r2SCAN run on interstitial-type H defect near the boundary of non-crystalline ZrO2 on non-crystalline Al2O3, host a-ZrO2, depth from interface 2: 5.8 Å, bonded neighbors: 1 O at q = +1, 2 Zr at q = -1 (remark: one site in one model; shallow levels aren't counted) finished: stable defect charge at E_F − E_V = 0, with E_V that of a-ZrO2 = 1 e, defect charge state with the Fermi level at the conduction band edge of amorphous ZrO2 = -1 e